DD-RSH-CAM run on Si2CN4 in Aea2, interstitial Ti finished: distance from the Ti atom to its nearest neighbour, N (charge -4) = 2.07 Å